{"compound": "Al(N(CH3)2)* + H* → Al* + HN(CH3)2* on Al/Ni-terminated NiAl(110)", "method": "optB88-vdW//rev-vdW-DF2", "remark": "the same calculation in rev-vdW-DF2 missed its lab check; the saddle is only one stage's, and another may be higher; DFT didn't follow the whole path", "activation barrier from the separately adsorbed reactants [eV]": 1.33}
{"compound": "asymmetric Σ9[1-10](771)/(-5-57) tilt GB of an fcc Au bicrystal", "method": "GGA-PBEsol", "remark": "not checked against measurements; a lower structure may exist; may depend on the cell's size", "work of separation [J/m²]": 1.83}